First-principles data

DFT (PBE) predicts that V_N[0] (site 4 of 4) in Ti₅Nb₂N₇ (C2/m, No. 12) (cell size N_atoms = 42) has a density of states within about 0.4 eV of the Fermi level of 0.434 states/eV per atom.
SevenNet-l3i5 (machine-learned potential) predicts that Zn2CdMn3Te6 (P312) (remark: not the ground state; doubtful: the cell and its end members may not have kept one structure) has an energy of mixing from CdMnTe2 and ZnMnTe2 in the P312 structure of -2.750 meV/atom.
r2SCAN+rVV10 gives a two-dimensional crystal of TiSnSe₄ (P2₁/m, No. 11) (2 monolayers) an ionization potential of 5.82 eV.
DFT (LDA) predicts that a sheet of ZrSnS4 (C2/m) (3 layers) has an electron affinity of 6.59 eV.